Task: estimate the r2SCAN result for trigonal RbHgScF₆ in P312.
Answer: DOS effective mass md* of the conduction band 0.97 mₑ, conduction-band effective DOS at 300 K 2.4e+19 cm⁻³, CB1–CB2 separation 2.84 eV, valence-band hole effective mass 15 mₑ, mh* (DOS) 18 mₑ and VB effective density of states at 300 K 1.8e+21 cm⁻³

Task: estimate the r2SCAN+rVV10 result for tetragonal Rb₂PaI₂Br₄ in I4/mmm.
Answer: DOS effective mass md* of the conduction band 17 mₑ, conduction-band effective DOS at 300 K 1.8e+21 cm⁻³, energy distance to the next-lowest conduction band with the same spin orientation 0.02 eV, mh* (DOS) 22 mₑ, VB effective density of states at 300 K 2.5e+21 cm⁻³ and energy offset ΔE to the next same-spin valence band 1.94 eV